When Ru2TiSc in Fm-3m, No. 225 (spin-orbit: if heavy) is calculated with r²SCAN, the r2SCAN square-wire resistivity ρ (w = 8 nm, T = 300 K, any SOC correction included) is 16.6 μΩ cm. When TaAg2CsTe4 in Ama2, No. 40 is calculated with r²SCAN, the E_f is -0.6 eV per atom. We ran HSE on GeSiB2As4O13 in P1, No. 1 and found that its net spin moment is 0.0 μB/atom. When MgAc2O4 in I4/mmm, No. 139 is calculated with r²SCAN, the modulus of rigidity is 75 GPa and the tensile modulus is 188 GPa. When Li2MgNb4O8 in P2/m is calculated with r²SCAN, the E_f is -2.6 eV per atom. When WTaSi4 in F222, No. 22 is calculated with r2SCANh, the net spin moment is 0.0 μB/atom. We ran r²SCAN on the (010) surface of Sr3Al2O6 in P21/c and found that its E_surf is 1.0 J/m2. When the (101) surface of AgGaSnSiP4 in I-4 is calculated with r²SCAN, the E_surf is 0.9 J/m2.